Calculated properties

- Mo2STe3 [P-6m2], P3m1 configuration, 12% heteroatomic pairs: rev-vdW-DF2 (remark: doubtful: a label or description may not fit the structure that was computed) energy relative to the P3m1 order with 22% unlike pairs 10.48 meV/atom